Calculated properties

We ran rev-vdW-DF2 on NbTe2H (space group R3m) and found that its ΔHf is -0.5 eV atom⁻¹.
We ran LDA on SnSi5 (space group C2/m) (remark: doubtful: it includes the strain energy of another functional's geometry) and found that its ΔHf is 0.1 eV atom⁻¹.
When KNaYScTe4 (space group P2/m) is calculated with PET-MAD-S 1.6+D3(BJ) (machine-learned potential), the ΔHf is -1.6 eV atom⁻¹.
When half-Heusler PtMgSb is calculated with r²SCAN+SOC, the ΔHf is -0.8 eV atom⁻¹.
When Zn2PtBaSi (space group I4mm) is calculated with AM05, the ΔHf is -0.5 eV atom⁻¹.
We ran HSE06 on Ag2SO2 (space group Fdd2) (remark: doubtful: it includes the strain energy of another functional's geometry) and found that its ΔHf is 0.4 eV atom⁻¹.
When V2Na2Br5Cl (space group Amm2) is calculated with PET-OMat-S (machine-learned potential) (remark: not the ground state), the ΔHf is -1.2 eV atom⁻¹.
We ran PBEsol on GeSnS2 (space group C2/m) and found that its ΔHf is -0.4 eV atom⁻¹.
We ran HSE06 on AlNi2Mg (space group P63/mmc) and found that its ΔHf is -0.3 eV atom⁻¹.
We ran r2SCAN on Ca2Sn4SeS5 (space group Cmmm) and found that its ΔHf is -1.1 eV atom⁻¹.
When SnSrSeTe (space group Pmm2) is calculated with LDA (remark: doubtful: it includes the strain energy of another functional's geometry), the ΔHf is -1.1 eV atom⁻¹.
We ran PBEsol on AgNaTe (space group P4/nmm) and found that its ΔHf is -0.5 eV atom⁻¹.